DFT results

crystal & space group & case & functional & remark & result \\
\hline
HfZrTiTe$_{4}$Se$_{2}$ & Cm & - & r2SCAN+D3(BJ) & - & density of states within about 0.4 eV of the Fermi level 0.272 states/eV per atom; energy of mixing from HfZrTiTe6 and HfZrTiSe6 in the Cm structure -0.467 meV/atom \\
Ba$_{3}$Sn$_{8}$Bi & P3m1 & substitutional Pb impurity at the Sn site (next to 6 Sn), dopant: Pb, 4.17% & hybrid DFT (HSE06) & - & density of states within about 0.4 eV of the Fermi level 0.375 states/eV per atom \\
Ti$_{6}$WIr$_{5}$ & Cmmm & neutral Ir vacancy (site 2 of 3), 36 atoms per supercell & vdW-DF2 & - & density of states within about 0.4 eV of the Fermi level 0.807 states/eV per atom \\
Ca$_{2}$CoNi$_{3}$P$_{4}$ & P$\bar{4}$m2 & neutral Co vacancy, 40 atoms per supercell & DFT-PBEsol & - & density of states within about 0.4 eV of the Fermi level 0.528 states/eV per atom; spin polarisation near the Fermi level -5.80 %; net spin moment of the cell 2.321 μB; largest spin moment on one atom 0.754 μB \\
AgCuNiSn & R$\bar{3}$m & - & hybrid DFT (HSE06) & - & density of states within about 0.4 eV of the Fermi level 0.317 states/eV per atom \\
Sc$_{2}$ZnGa & P4/mmm & - & TM & - & density of states within about 0.4 eV of the Fermi level 0.623 states/eV per atom \\
Mg$_{3}$IrZn$_{8}$ & P3m1 & neutral Zn-on-Mg antisite (next to 3 Ir, 1 Mg and 12 Zn), 36 atoms per supercell & DFT-PBEsol & - & density of states within about 0.4 eV of the Fermi level 0.262 states/eV per atom \\
Ca$_{2}$Zn$_{3}$Ga$_{4}$Sn & P$\bar{4}$m2 & neutral C interstitial, 30 atoms per supercell & DFT (r2SCAN) & - & density of states within about 0.4 eV of the Fermi level 0.263 states/eV per atom \\
La$_{2}$CuAl$_{6}$Si$_{4}$ & R$\bar{3}$m & substitutional Ca impurity at the La site, 1-in-8 replacement & optB88-vdW & - & density of states within about 0.4 eV of the Fermi level 0.276 states/eV per atom \\
Hf$_{2}$Nb$_{2}$In & I4/mmm & substitutional Ag impurity at the In site, 1-in-5 replacement & DFT (r2SCAN) & - & density of states within about 0.4 eV of the Fermi level 0.869 states/eV per atom \\
Pt$_{9}$In$_{2}$Bi & P4/mmm & neutral Pt-on-In antisite, 24 atoms per supercell & mBEEF & - & density of states within about 0.4 eV of the Fermi level 0.787 states/eV per atom \\
Hf$_{3}$TaFe$_{4}$ & P4/mmm & neutral Hf-on-Fe antisite (14-fold site), 32 atoms per supercell & DFT-PBEsol & - & density of states within about 0.4 eV of the Fermi level 0.748 states/eV per atom; spin polarisation near the Fermi level 14.18 %; largest spin moment on one atom 0.554 μB \\
Sc4Ge2O & I4/mmm & Si substituting for Ge, 1 in 10 & HSE12s & doubtful: the cells may differ in a second way, such as a distortion that only some of them made, so their differences needn't come from the stated change & density of states within about 0.4 eV of the Fermi level 0.630 states/eV per atom \\
Y$_{5}$ScAsS$_{5}$ & P1 & - & DFT-PBEsol & - & density of states within about 0.4 eV of the Fermi level 0.417 states/eV per atom; shear modulus (Hill average) 51.87 GPa; Young's modulus (Hill average) 132.5 GPa; highest zone-centre vibration of the computed cell 314.9 cm⁻¹; energy of mixing from Sc6AsS5 and Y6AsS5 in the C2/m structure 11.85 meV/atom; Poisson's ratio (Hill average) 0.277 \\
Ta$_{2}$Ru$_{5}$As & Pbam & - & DFT-PBEsol & - & density of states within about 0.4 eV of the Fermi level 0.495 states/eV per atom \\
SrMg6In6 & C2/m & - & DFT (r2SCAN) & - & density of states within about 0.4 eV of the Fermi level 0.358 states/eV per atom \\